compound & symmetry & system & method & remark & result & experimental value \\
\hline
GaBP2 & R3m & - & LDA & doubtful: the gap is so narrow that the bands may be inverted & CBM effective mass 0.31 m0 & - \\
defect chalcopyrite cadmium gallium selenide & - & (001) biaxial strain, ε$_{∥}$ = +3% & PBE0@PBE & - & calculated largest energy gap near the Fermi level 2.941 eV; calculated energy separation between the highest filled and lowest empty states 2.941 eV & unstrained CdGa2Se4 (defect chalcopyrite, I-4): band gap 2.43 eV (298 K) \\
monoclinic Li$_{2}$Au$_{3}$Sn & C2/m, No. 12 & (010) facet, 8.4 Å thick film & LDA (VWN) & doubtful: it includes the strain energy of another functional's geometry & surface energy σ 0.94 J/m² & - \\
cubic TiSi (titanium monosilicide) & Fm$\bar{3}$m, No. 225 & (110) facet, 10.7 Å thick film & PET-OMAD-S (machine-learned potential) & - & surface energy σ 2.08 J/m² & - \\
L21 CrCo$_{2}$Si & - & (110) facet, 5.9 Å thick film & optB88-vdW & doubtful: it includes the strain energy of another functional's geometry & surface energy σ 2.32 J/m² & - \\
HfZrTiSe$_{6}$ & - & 2D sheet & PBE & - & ionisation energy 5.40 eV & - \\
ScGaO3 & R3c & Hg substituting for Ga, 1 in 8 & revPBE & - & net spin magnetisation per cell 1 μ_B; largest on-site spin moment 0.113 μ_B & - \\
monoclinic Nb$_{3}$Co$_{8}$ & C2/m, No. 12 & (100) facet, 12.0 Å thick film & PBE & - & WF 4.27 eV & - \\
rock-salt tantalum carbide & - & (001) facet, 8.9 Å thick film & PBEsol & - & average DOS within approximately ±0.2 eV of the Fermi level 0.309 states/eV per atom & - \\
Bi2Sb4Te9 & P1 & - & PBE+D3(BJ) & - & calculated energy separation between the highest filled and lowest empty states 0.041 eV & - \\
tetragonal Al$_{4}$PBi$_{2}$Sb & I$\bar{4}$2m, No. 121 & - & PET-MAD-S 1.6 (machine-learned potential) & - & c$_{44}$ 40.22 GPa; highest phonon frequency at q = 0 for the cell used in the calculation 371.2 1/cm; Poisson's ratio (Voigt–Reuss–Hill average) 0.262; longitudinal sound velocity v$_{l}$ (polycrystalline) 4.334 km/s; aggregate shear-wave velocity V$_{S}$ 2.462 km/s; Debye temperature from elastic constants 267.8 K & - \\
L10 MgIn & - & (110) facet, 13.9 Å thick film & PW91 & - & average DOS within approximately ±0.2 eV of the Fermi level 0.486 states/eV per atom & - \\
monoclinic HfZr$_{2}$GeO$_{8}$ & Pm, No. 6 & neutral O monovacancy (site 4 of 8), periodic cell with 24 atoms & PBE0@PBE & - & calculated largest energy gap near the Fermi level 5.447 eV; calculated energy separation between the highest filled and lowest empty states 5.447 eV & - \\
monoclinic ZrTi$_{5}$N$_{6}$ & C2/m, No. 12 & (100) facet, 19.2 Å thick film & r2SCAN+rVV10 & - & WF 2.90 eV & - \\
ilmenite-type magnesium metastannate & - & (0001) facet, 14.3 Å thick film & PBE & - & ionisation energy 6.10 eV & - \\
α-lithium iodate & - & W substitutional on I, sublattice concentration 1/6 & PBE & - & calculated largest energy gap near the Fermi level 3.279 eV; calculated energy separation between the highest filled and lowest empty states 0.000 eV & undoped LiIO3 (P63): band gap 4.37 eV (298 K) \\
BiS2 & C2/m & - & GLLB-SC & - & calculated smallest direct gap 2.203 eV & - \\
monoclinic Cu$_{2}$NI & C2, No. 5 & (100) facet, 4.7 Å thick film & PBEsol & - & surface energy σ 0.46 J/m² & - \\
orthorhombic Nb$_{2}$AsP & Imm2, No. 44 & (100) facet, 10.1 Å thick film & PBEsol & - & surface energy σ 2.67 J/m² & - \\
monoclinic B$_{3}$Al$_{2}$As$_{5}$ & C2, No. 5 & (100) facet, 4.1 Å thick film & r²SCAN & - & surface energy σ 1.21 J/m² & - \\
tetragonal Zr$_{2}$Ag & I4/mmm, No. 139 & (001) facet, 17.9 Å thick film & PBEsol+SOC & - & calculated energy band gap 0.00 eV & - \\
CoNiSi4 & P4/mmm & (101) surface, 12.3 Å film & WC & doubtful: it includes the strain energy of another functional's geometry & surface energy σ 1.52 J/m² & - \\
tetragonal CuZn$_{2}$AlSe$_{4}$ & I$\bar{4}$2m, No. 121 & Pb substitutional on Al, sublattice concentration 1/4 & MACE-MPA-0 (machine-learned potential) & - & substitution energy E$_{sub}$ 2.12 eV & - \\
monoclinic Ba$_{2}$CaB$_{2}$O$_{6}$ & C2/m, No. 12 & - & PBE+D3(BJ) & doubtful: it includes the strain energy of another functional's geometry & E$_{form}$ -3.01 eV per atom & - \\